Simulation summary

An aluminum substitutional on gallium in Ca4GaP (space group P4/mmm, No. 123) (with 12.5% aluminum) was studied in LDA, where its density of states N(E) averaged over approximately E_F ± 0.4 eV equals 0.515 states/eV per atom. Sc4HfN4 (space group R-3m, No. 166) was studied in PBEsol, where its C33 equals 290.7 GPa, its C44 equals 65.31 GPa, its Poisson's ratio (Hill) equals 0.241, its longitudinal sound speed in the polycrystalline material equals 7.051 km s⁻¹, its isotropic aggregate V_S equals 4.117 km s⁻¹ and its Debye temperature from elastic constants equals 583.2 K. Within PBEsol, the (10-10) facet of LiTbSe2 (space group R-3m, No. 166) (4.7-Å-thick slab) is found to have a surface energy σ of 0.69 J m⁻². Within HSE06, a titanium substitutional on yttrium in YCo2Ga2 (space group Cmme, No. 67) (substitution level 1/6) is found to have an energy of substitution of 1.70 eV.